First-principles data

At the r²SCAN level, a (0001) slab of GdCaO$_2$ (R-3m) shows an electron work function of 3.28 eV. According to r²SCAN, a (010) slab of Bi$_3$Au$_2$Na$_3$ (Cmcm) has an electron work function of 3.31 eV. At the r²SCAN level, a (01-15) slab of Rh$_3$NiMg$_4$ (R-3m) (spin-paired calculation) shows an electron work function of 4.09 eV. According to r2SCAN+rVV10, a (20-1) slab of Sn$_3$HgSbP (P2$_1$/m) has an electron work function of 3.99 eV. According to r²SCAN, a (001) slab of Al$_3$Os$_2$ (I4/mmm) has an electron work function of 3.22 eV. According to RPBE, a (210) slab of PdBiS (P2$_1$3) has an electron work function of 4.45 eV. According to r2SCAN+rVV10, a (010) slab of ZrHf$_2$O (Cc) has an electron work function of 3.76 eV. According to r²SCAN, the (012) surface of Pd13B2 (P-1) has an electron work function of 4.86 eV.